Calculated properties

Formula, Space group, System, Functional, Remark, Result
Ni2Co3Fe, No. 10, -, mTASK, -, density of states within about 0.2 eV of the Fermi level 0.743 states/eV per atom; spin polarisation near the Fermi level -69.92 %; largest spin moment on one atom 2.888 μB
Al2CuV, No. 123, -, PET-OMAD-S (machine-learned potential), -, elastic constant C44 92.18 GPa; Poisson's ratio (Hill average) 0.234; longitudinal speed of sound in a polycrystal 6.798 km/s; transverse speed of sound in a polycrystal 4.006 km/s; elastic Debye temperature 556.9 K
MoTa2O8, No. 35, -, HSE12, -, calculated band gap 2.84 eV
Bi2RbCsS4, No. 5, under +1.2% shear between [100] and [010], PBEsol, without LO-TO splitting, highest zone-center phonon frequency 297 cm-1
HfFe4Si3, No. 123, -2% (001) biaxial strain, PBEsol, without LO-TO splitting, highest zone-center phonon frequency 438 cm-1
AlGaCaSe2S2, No. 4, +1.6% (010) biaxial strain, LDA, -, volume 23.9 Å³/atom
AlGa2Ir3, No. 123, -, PBEsol, -, density of states within about 0.2 eV of the Fermi level 0.372 states/eV per atom; shear modulus (Hill average) 72.89 GPa; Young's modulus (Hill average) 199.0 GPa; elastic constant C11 327.5 GPa; elastic constant C12 190.1 GPa; elastic constant C13 216.4 GPa
CsFr2I3Cl6, No. 12, -, r2SCAN+D4, -, formation energy -1.43 eV/atom
InGa4As5, Imm2, -, PBEsol, -, volume 23.7 Å³/atom
WNbAsP, No. 44, -, LDA, -, formation energy -0.58 eV/atom
BiIn, P4/mmm, -, LDA, -, density of states within about 0.2 eV of the Fermi level 0.562 states/eV per atom; mean Fermi velocity 9.433 10⁵ m/s
KAgTe, P63/mmc, -, PBEsol, -, hole mass (harmonic mean over directions) 0.113 m_e; shear modulus (Hill average) 15.92 GPa; Young's modulus (Hill average) 39.96 GPa; elastic constant C11 80.43 GPa; elastic constant C12 36.74 GPa
RhNb, No. 123, -, CHGNet 0.3.0 (machine-learned potential), without LO-TO splitting, highest zone-center phonon frequency 122 cm-1
AlAuYLi, No. 216, -, HSEsol, -, calculated smallest direct gap 1.416 eV
ScLuS2F2, No. 74, -, r2SCAN+SOC, -, volume 14.6 Å³/atom
Co2TaB2, No. 139, -, SevenNet-l3i5 (machine-learned potential), without LO-TO splitting, highest zone-center phonon frequency 813 cm-1
cubic ZrCaF6, -, -, PBEsol, -, calculated band gap 7.01 eV
IrV2C, No. 160, -, PET-OMAD-S (machine-learned potential), -, volume 11.2 Å³/atom
Al2GaZnAg, No. 107, -, HSE06, -, density of states within about 0.2 eV of the Fermi level 0.215 states/eV per atom
NbTaO2Br4I2, No. 8, -, r2SCAN-L, doubtful: it includes the strain energy of another functional's geometry, energy of mixing from NbOBr2I and TaOBr2I in the C2/m structure -0.118 meV/atom
NiMo2Ti3, No. 123, in the unit cell of Ti3Mo2Al, r²SCAN, -, phonon-limited resistivity at 300 K 48.5 μΩ cm
GaPSSe3, No. 1, +1.5% (001) biaxial strain, vdW-DF3-opt1, -, volume 24.7 Å³/atom
Si3GeSn2, No. 119, +1% (001) biaxial strain, r²SCAN, -, volume 25.5 Å³/atom
AlZn2CuS4, No. 82, -, r²SCAN, -, mean electron effective mass 0.22 m_e
Zr2SSeTe2, No. 156, -, mTASK, -, calculated band gap 0.32 eV
HgZn3S2Se2, Pm, -, SOGGA, -, mean electron effective mass 0.10 m_e
Ni2ZrSc, No. 123, -, MACE-MPA-0 (machine-learned potential), -, lowest optical phonon at the zone centre (negative if imaginary) 92.65 cm⁻¹
CrCoCu2O4, No. 12, -, r²SCAN, -, calculated band gap 1.28 eV
InVHfC, No. 164, -, PBEsol+DMFT, -, largest lasting moment of a d shell in the paramagnet 0.225 μB; largest instantaneous moment of a d shell 1.828 μB; mass enhancement of the quasiparticles 1.185
GaIn2Sc2N5, No. 160, -, r²SCAN, -, density 6.644 g/cm³; mean distance to the nearest neighbour 2.236 Å; lattice constant a 3.207 Å; lattice constant c 38.66 Å; mean distance from the Ga site to its 6 nearest neighbours 2.190 Å
Y2Se2Te, No. 71, -, GAM, -, bulk modulus 37 GPa
Si3Al5, No. 65, -, HSE06, -, volume 15.5 Å³/atom